Simulation summary

Q: What does r2SCAN+rVV10 give for LuAsO3 (R3m, #160)?
A: The calculated min. direct gap is 4.74 eV.

Q: What does r2SCAN meta-GGA give for Co2Ni7H (cobalt nickel hydride) (P-31m, #162)?
A: The magnetic moment per atom is 0.8 Bohr magnetons per atom.

Q: What does r2SCAN+rVV10 give for Hg3O (mercury oxide) (P42/ncm, #138)?
A: The crystal density is 10.53 g/cm3 and the E_coh is 1.42 eV per atom.

Task: estimate the HSE06 hybrid DFT result for LiOsWO6 (lithium osmium tungsten oxide) (P321, #150).
Answer: calculated min. direct gap 1.75 eV and crystal density 8.67 g/cm3

Task: estimate the r2SCAN+D4 result for zabuyelite (Li2CO3) (C2/c).
Answer: formation energy -2.0 eV per atom
As measured, it has a formation enthalpy of -1215.9 kJ/mol (298 K).

Task: estimate the DFT (PBE) result for the Na-Au-Bi compound Na2AuBi (Cmcm, #63).
Answer: V/N 28 Å3/atom

Q: What does r2SCAN meta-GGA give for CoRh3S8 (cobalt rhodium sulfide) (R-3, #148)?
A: The formation energy is -0.5 eV per atom.

Task: estimate the HSE06 hybrid DFT result for TlBiO2 (thallium bismuth oxide) (C2/c, #15).
Answer: calculated band gap E_g 1.8 eV